Computed values

crystal & symmetry & case & method & result \\
\hline
tetragonal Fe1 La2 Ru1 Si2 & P-4m2 & - & r2SCAN meta-GGA & magnetic ordering temperature in the mean-field approximation 112 K; Weiss temperature -154 K; magnon bandwidth 87 meV; spin-wave velocity along the fastest direction 42 km/s \\
tetragonal Co6 Si1 V1 & P4/mmm & - & r2SCAN meta-GGA & slope of ln(magnetic moment) vs. ln(volume) 3.05; incompressibility K 131 GPa \\
Cu2Al2TeS3 & C2 & N on S's site, site 2b at 0 0.77 0.5 & DD-RSH-CAM & acceptor ionization energy (−/0) 1.04 eV; Ec − ε(−/0) 1.89 eV \\
monoclinic Ir1 Mn1 O6 & C2 & - & r2SCAN+rVV10 & Vzz(Mn) 0.52 ×10²¹ V/m²; magnitude of CQ(Mn) 4.16 MHz; highest Mn NQR frequency 1.10 MHz; Vzz(Ir) -16.5 ×10²¹ V/m²; ηQ(Ir) 0.62 \\